Calculated properties

compound & space group & case & functional & remark & result \\
\hline
ion-pair production in the gas phase (e + TaF₃Cl₂ → TaF₃Cl⁺ + Cl⁻ + e) & - & - & ωB97M-V//ωB97X-D3(BJ) & not checked against measurements & minimum energy thermochemically required for the reaction at 0 K 8.07 eV \\
underdense amorphous InGaZnO₄ of density 5.24 g/cm³ & - & In atom (bonded to 5 O; 3.89 Å from the defect) at interstitial H (charge -1; as H on metal; nearest metals Ga at 1.6 Å, Ga at 2.5 Å, In at 2.7 Å, Ga at 3.2 Å and Ga at 3.8 Å) & r2SCAN & not checked against measurements; a learned potential made the glass; usually not the lowest form at this charge; without the cell's charged background, about 0.2 eV higher per unit of positive charge; with the core hole its sign may differ & initial-state In 1s binding energy relative to the average for indium in the defect-free film 0.20 eV; initial-state indium 1s core-electron binding energy minus that of the same atom without the defect -0.07 eV \\
3C-SiC & F-43m & B on C's site next to B on Si's site, in its lowest form at each charge & DD-r2SCAN & not checked against measurements & elastic dipole P at charge 0, with Pij = P δij (positive for expansion of the host) 0.3 eV \\
isolated neutral N–Ca diatomic system & - & lowest electronic state found, head-on collision, by centre-of-mass energy & scalar-relativistic LDA & not checked against measurements & internuclear separation at closest approach for E = 3000 eV 0.2055 angstrom \\